First-principles data

Co2 Li1 S4 [Fd-3m, No. 227] / r²SCAN / RMS Fermi velocity v$_F$,rms: 1.71 10⁵ m/s / ω$_p$,a: 2.02 eV / plasma frequency ω$_p$ along b: 2.02 eV / unscreened plasma frequency along c: 2.02 eV
rhombohedral indium monoselenide / r2SCAN+rVV10 / phonon thermal conductivity κ$_{ph}$ in the direction where it is highest, from the Boltzmann equation with r2SCAN at 300 K: 11.44 W m-1 K-1
YCrO3 [Pnma] / HSE06 (remark: with a line 96% as strong at 470 cm⁻¹) / HSE06 frequency of the strongest IR mode: 412 1/cm
O3 Ti1 Tl2 [Pnma, No. 62] / r2SCAN+U / total magnetic moment per atom: 0.00 μB per atom
Li5 Ni5 O12 Sn2 [C2, No. 5] / r2SCAN+U (remark: without LO-TO splitting) / top zone-centre optical mode: 632 1/cm
O5 Te1 Zn2 [P2$_1$, No. 4], wavelength: 193, thickness: 1200, diameter: 40, bias: 3, gap: HSE06, bands: semilocal / a photodiode's simulation (drift-diffusion, with HSE06's gap and AMSET on r2SCAN's bands) / PD bandwidth: 9.03 GHz / QE (λ = 193 nm): 100 % / η × f$_{3dB}$: 9.03 GHz / photocurrent density at saturation: 1078.2 A/cm²
α-Sr$_2$Cu(BO$_3$)$_2$ / r2SCAN+U (remark: the magnetic order is undecided) / total magnetic moment per atom: 0.09 μB per atom
Cu2 Hg1 O4 [C2/m, No. 12] / Meep, on r2SCAN with the gap of HSE06 / wire-grid PER at 365 nm: 13.6 dB / WGP transmittance at 365 nm: 76 %